## KCrUO₆(NO₃) (P2₁/c)
r²SCAN results
VB1–VB2 splitting: 0.00 eV